DFT results

KCuS2 in Cmcm was studied in HSE06, where its theoretical band gap equals 1.5 eV. Within G0W0 from r²SCAN, Dy₂S₃ in R3̄c, #167 (remark: 4f levels left out) is found to have a theoretical band gap by G0W0 to which the spectrum is moved of 4.08 eV and a theoretical band gap by G0W0 of 4.08 eV. Measurements on Dy2S3 (γ, Th3P4-defect structure, I-43d) find an optical gap of 3.0 eV (optical absorption edge). Within Boltzmann transport with scattering in proportion to the density of states (r²SCAN's bands fitted to HSE06's, with spin-orbit coupling), AuCl₃Cs₃Rb in Pm3̄m, #221 (temperature: 600, bands: hse06, doping: 21) is found to have a Seebeck coefficient with 10²¹ electrons per cm³ at 600 K, with scattering in proportion to the density of states of -28 μV/K and a Seebeck coefficient with 10²¹ holes per cm³ at 600 K, with scattering in proportion to the density of states of 8 μV/K. MoO₄Pb in I4₁/amd, #141 (temperature: 900, bands: hse06, carriers: electrons, doping: 19) was studied in AMSET without the carriers' screening of phonons (r²SCAN's bands fitted to HSE06's, with spin-orbit coupling), where its Seebeck coefficient with 10¹⁹ electrons per cm³ at 900 K by AMSET equals -513 μV/K, its peak power factor with electrons at 900 K by AMSET equals 2.7 μW/(cm K²), its peak power factor with electrons at 900 K by AMSET along the best axis equals 6.1 μW/(cm K²), its ratio of the best axis's peak power factor with electrons at 900 K by AMSET to the worst axis's at that doping equals 5.5 and its peak figure of merit with electrons at 900 K for an assumed lattice equals 0.22. Within Boltzmann equation in r²SCAN, with Al's mass set to 69.7, Al₄BeMgMn₂Mo₃O₁₆ in P3m1, #156 (temperature: 300, mass of: Al, mass: 69.7) (remark: without scattering by spins) is found to have a lattice thermal conductivity along b at 300 K by the Boltzmann equation in r2SCAN, with one element's mass changed of 14.37 W/(m K) and a lattice thermal conductivity along c at 300 K by the Boltzmann equation in r2SCAN, with one element's mass changed of 10.33 W/(m K). GeI₂Lu₂ in R3̄m, #166 (temperature: 300) was studied in r²SCAN+D4, where its lattice thermal conductivity in its best direction at 300 K by the Boltzmann equation in r2SCAN equals 6.98 W/(m K), its mean lattice thermal conductivity with one isotope of each element at 300 K by the Boltzmann equation in r2SCAN equals 4.89 W/(m K), its share of the heat-carrying phonons' scattering that is by four-phonon collisions at 300 K by the Boltzmann equation in r2SCAN equals 8.8 %, its free path beyond which half of the heat is carried at 300 K by the Boltzmann equation in r2SCAN equals 33.5 nm, its lattice thermal conductivity along a at 300 K by the Boltzmann equation in r2SCAN equals 6.98 W/(m K) and its lattice thermal conductivity along b at 300 K by the Boltzmann equation in r2SCAN equals 6.98 W/(m K). GeS₂Y₃ in P3₁12, #151 was studied in r2SCAN, where its formation energy equals -1.9 eV/atom. rock-salt LaN in Fm3̄m, #225 was studied in TASK, where its theoretical excess of the least direct gap over the band gap in TASK equals 0.00 eV. Within HSE06, Mo₃NaRe₃Se₂Te₆ in R3, #146 is found to have a theoretical least direct gap of 1.52 eV. Within HSE06, Ga₂HgSe₂Si₆ in R3̄m, #166 is found to have a complexity factor of the electrons in HSE06 of 17.1, an electron mass in HSE06, in the heaviest direction of 4.61 mₑ, a least vertical distance from the electrons' band to the next, near its edge, in HSE06 of 0.03 eV, an assured complexity factor of the electrons in HSE06 of 17.1, an assured density-of-states mass of the electrons in HSE06 of 2.28 mₑ and a least vertical distance from the electrons' band to the next, near its edge, in HSE06, up to 5 eV of 0.03 eV. Within Boltzmann equation in r²SCAN+rVV10, with Li's mass set to 1, half-Heusler InLiSi (temperature: 300, mass of: Li, mass: 1.0) is found to have a mean lattice thermal conductivity at 300 K by the Boltzmann equation in r2SCAN, with one element's mass changed of 32.95 W/(m K), a lattice thermal conductivity in its best direction at 300 K by the Boltzmann equation in r2SCAN, with one element's mass changed of 32.95 W/(m K), a lattice thermal conductivity in its worst direction at 300 K by the Boltzmann equation in r2SCAN, with one element's mass changed of 32.95 W/(m K), a ratio of the best direction's lattice thermal conductivity to the worst's at 300 K by the Boltzmann equation in r2SCAN, with one element's mass changed of 1.00, a mean lattice thermal conductivity with one isotope of each element at 300 K by the Boltzmann equation in r2SCAN, with one element's mass changed of 33.83 W/(m K) and a mean width of the phonons, as a share of their frequency, at 300 K by the Boltzmann equation in r2SCAN, with one element's mass changed of 0.76 %. Within r2SCAN, a (202̄1) slab of CoNi₃ in P6₃/mmc, #194 is found to have a surface energy of 2.3 J/m2. Within HSE06, Lu2TeS2 in Immm is found to have a theoretical least direct gap of 2.81 eV. CdCs₂SnTe₄ in Fddd, #70 was studied in r²SCAN+rVV10, where its density equals 4.97 g/cm³, its energy above competing phases equals 19 meV/atom and its cohesive energy equals 2.85 eV/atom. Ag2In2SeS3 in C2 was studied in HSE06, where its theoretical least direct gap equals 1.35 eV. Be₃CdSe₄ in I4̄2m, #121 (carriers: holes) was studied in a thermal average over PBEsol's bands (fitted to HSE06's, with spin-orbit coupling), where its holes' conductivity mass on HSE06's bands equals 0.552 mₑ.